Computed values

Pm-3m PrB6(111) on P3121 AlPO4(0001) / r²SCAN+rVV10 (remark: this method failed a lab check: work of separation) / interfacial work of separation: 0.962 J m⁻²
K3OI(100) on top of CaS(100) / r²SCAN+rVV10 / interfacial work of separation: 0.673 J m⁻² / shortest interatomic distance across the interface: 2.20 angstrom / interface dipole Δ: -1.75 eV
Ag2BaS2(10-11) on top of RuSb2(010) / r²SCAN+rVV10 / interfacial work of separation: 0.485 J m⁻² / shortest interatomic distance across the interface: 2.44 angstrom / interface dipole Δ: -0.842 eV
CsS(101) on top of Si(111), coincidence cell 3 / r²SCAN+rVV10 / shortest interatomic distance across the interface: 2.19 angstrom
Cu(100)/orthorhombic BaTiO3(100) interface / r²SCAN+rVV10 with HSE06 band edges (remark: this method failed a lab check: a barrier's change between two metals on one substrate) / n-type Schottky barrier: 0.211 eV / p-type Schottky barrier: 3.30 eV
Cu(110)/PbF2(110) interface, coincidence cell 3 / r²SCAN+rVV10 with HSE06 band edges (remark: this method failed a lab check: a barrier's change between two metals on one substrate) / n-type Schottky barrier: 1.78 eV / p-type Schottky barrier: 3.65 eV
P63/mmc Ti2AlN(0001) on C2/c Bi2Se3O10(100) / r²SCAN+rVV10 with HSE06 band edges (remark: this method failed a lab check: a barrier's change between two metals on one substrate) / n-type Schottky barrier: 1.69 eV / p-type Schottky barrier: 3.00 eV
In0.1875Al0.1875Ga0.625As/AlAsP (18.75% P) interface on a (001) GaAs substrate / HSE06+SOC / conduction band discontinuity ΔE_c (positive if higher in AlAs0.8125P0.1875): 0.00562 eV / valence band discontinuity ΔE_v (positive if higher in In0.1875Al0.1875Ga0.625As): 0.618 eV / calculated energy gap of In0.1875Al0.1875Ga0.625As: 1.34 eV / calculated energy gap of AlAs0.8125P0.1875: 1.96 eV